Q: What does PBEsol+DMFT give for a neutral Va_{N} center (next to 5 Hf and 1 Nb) in Hf₄NbN₅ in I4/m (supercell of 30 atoms)?
A: The largest lasting moment of a d shell in the paramagnet is 0.123 μB and the largest instantaneous moment of a d shell is 1.640 μB.

Task: estimate the PBEsol+DMFT result for FeIr2Zn in P4/mmm.
Answer: largest lasting moment of a d shell in the paramagnet 1.344 μB and largest instantaneous moment of a d shell 2.171 μB